Computed values

DFT (PBEsol) run on Mo3B4 (space group Immm) finished: elastic-constant Debye temperature TD = 752.9 K
DFT-LDA run on ordered Al0.5Ga0.5N (space group R-3m) finished: theoretical band gap Eg = 2.40 eV
MACE-MPA-0 (machine-learned potential) run on Ni1 Pd1 Sn1 (space group I4/mmm) finished: average volume per atom = 16.4 Å3/atom
DFT (PBEsol) run on Mo3 Pt2 Ta3 (space group R32) (remark: doubtful) finished: ΔH_mix relative to Mo3Pt (Pm-3n) and Ta3Pt (Pm-3n) = -47.27 meV atom⁻¹
DFT (PBEsol) run on F6 Mg1 Mo1 (space group R-3) finished: average volume per atom = 15.1 Å3/atom
DFT-LDA run on ordered In0.625Al0.375Sb (space group Cm) (remark: doubtful: it includes the strain energy of another functional's geometry) finished: heat of formation = -0.09 eV atom⁻¹
SG4 run on BaPt2Cu3 (space group P6/mmm) finished: average volume per atom = 17.3 Å3/atom
DFT (r2SCAN) run on Al2 As4 In3 Sb1 (space group Imm2) finished: unit cell dimension a = 4.252 angstrom, unit-cell edge length b = 4.270 angstrom, cell length c = 30.12 angstrom, density ρ = 4.979 g cm⁻³, average nearest-neighbor distance = 2.569 angstrom
hybrid DFT (HSE06) run on Cd1 Na2 S1 Te1 (space group P3m1), +2.25% [1-100]/[0001] shear strain (remark: without LO-TO splitting) finished: highest Γ-point phonon frequency = 249 cm-1
DFT (r2SCAN) run on Ir5Pt3 (space group P4/mmm), at 2.5 GPa finished: average volume per atom = 14.5 Å3/atom
hybrid DFT (HSE06) run on Cu1 Nb2 Ru1 (space group P4/mmm) finished: lowest zone-centre optic mode frequency (negative when imaginary) = 133.2 cm-1
DFT (PBEsol) run on B3 K1 S5 (space group P1), +2.4% [010] uniaxial strain finished: average volume per atom = 20.6 Å3/atom